| Formula | Symmetry | Method | Modulus of elasticity in shear [GPa] | Tensile modulus [GPa] | Poisson's ratio σ | Crystal density [g/cm³] | Incompressibility K [GPa] | Universal elastic anisotropy (A_U) |
|---|---|---|---|---|---|---|---|---|
| orthorhombic Mg2MnGaN4 | Pmn21 | r²SCAN | 69.1 | 181 | 0.31 | 4.08 | 155 | 0.23 |
| rhombohedral ScHfNb2C4 | R3m | r²SCAN | 189 | 454 | 0.20 | 8.01 | 252 | 0.03 |